Calculated properties

LaSeF(10-12)/Bi2Al4O9(100) heterointerface | r2SCAN+rVV10 with HSE06 band edges | VBO (LaSeF relative to Bi2Al4O9): 1.42 eV | CBO (LaSeF relative to Bi2Al4O9): 0.01 eV